Simulation summary

La₃YO₆(213̄4) surface [R3̄] by r2SCAN -> ionization potential (IP) 4.3 eV
In₄GeSb₂Te(102) surface [I4̄2m] by r2SCAN+rVV10 -> ionization potential (IP) 4.8 eV
Sb₂TeS₂(100) surface [C2/m] by r2SCAN+rVV10 -> ionization potential (IP) 5.4 eV
BaZn(CO₃)₂(101̄4) surface [R3̄] by r2SCAN -> ionization potential (IP) 6.2 eV
Rb₂Zn₅As₄(100) surface [Cmcm] by r2SCAN -> ionization potential (IP) 2.7 eV
CuPt-ordered In₂SbAs(112̄0) surface [R3m] by r2SCAN+rVV10 -> ionization potential (IP) 4.9 eV
CaRuO₄(001) surface [P1̄] by r2SCAN -> ionization potential (IP) 5.9 eV
Zn₂Al₂S₅(101̄) surface [P2₁] by r2SCAN -> ionization potential (IP) 6.2 eV
Cu₂HgSnSe₂S₂(100) surface [C2] by r2SCAN -> ionization potential (IP) 5.0 eV
PrGaTe2 [P21/m], (011) surface by r2SCAN+rVV10 (remark: 4f levels left out) -> ionization potential (IP) 4.8 eV
gudmundite (FeSbS), (010) surface, without spin polarization by r2SCAN -> ionization potential (IP) 4.8 eV
tetragonal InTe [I4/mcm], (110) surface by r2SCAN+rVV10 -> ionization potential (IP) 4.2 eV
CuGa₃As₂Te₂(101) surface [C2] by r2SCAN -> ionization potential (IP) 5.0 eV
DyFeO₃ (dysprosium orthoferrite) [Pnma], (121) surface by r2SCAN+U (remark: 4f levels left out) -> ionization potential (IP) 6.1 eV
smithsonite (zinc carbonate), (101̄4) surface by r2SCAN+rVV10 -> ionization potential (IP) 7.0 eV
Cu₂SiS₃(001) surface [P2₁/c] by r2SCAN -> ionization potential (IP) 4.9 eV
Pb2TeSe [R-3m], (10-14) surface by r2SCAN+rVV10 -> ionization potential (IP) 4.7 eV
CaO₂ (calcium peroxide) [I4/mmm], (001) surface by r2SCAN -> ionization potential (IP) 5.6 eV
La₂CdO₄(111) surface [Fd3̄m] by r2SCAN -> ionization potential (IP) 3.9 eV
Ca₄TeSe₃(112̄0) surface [R3m] by r2SCAN -> ionization potential (IP) 5.2 eV
Dy₂Se₂S(011) surface [Immm] by r2SCAN+rVV10 (remark: 4f levels left out) -> ionization potential (IP) 6.1 eV
layered perovskite RbLaNb₂O₇(010) surface [Imma] by r2SCAN+rVV10 -> ionization potential (IP) 4.8 eV
ScAlCO(011̄2) surface [R3̄m] by r2SCAN -> ionization potential (IP) 3.6 eV
In₃AsP₂(100) surface [Imm2] by r2SCAN -> ionization potential (IP) 5.3 eV
Y₂SiI₂(0001) surface [R3̄m] by r2SCAN+D4 -> ionization potential (IP) 4.8 eV
In3SbS6 [P21/m], (201) surface by r2SCAN+rVV10 -> ionization potential (IP) 6.3 eV
PtSe(101) surface [P4₂/mmc] by r2SCAN -> ionization potential (IP) 5.4 eV
SrCuO₂(O₂) [P1̄], (011) surface by r2SCAN+U -> ionization potential (IP) 5.4 eV
SrLu₂S₄(100) surface [Pnma] by r2SCAN -> ionization potential (IP) 5.0 eV
MgZnTe₂(112) surface [P4̄m2] by r2SCAN -> ionization potential (IP) 5.8 eV
BaV₃O₈(101̄) surface [P2₁/m] by r2SCAN -> ionization potential (IP) 5.8 eV
Y3InSe6 [Cmc21], (110) surface by r2SCAN+rVV10 -> ionization potential (IP) 5.8 eV